| Formula | Symmetry | Method | Cell volume per atom [Å3/atom] |
|---|---|---|---|
| HfS2 | Fd-3m | PET-MAD-S 1.6 (machine-learned potential) | 23.1 |
| NbSi5C6 | P3m1 | PET-OMat-S (machine-learned potential) | 11.1 |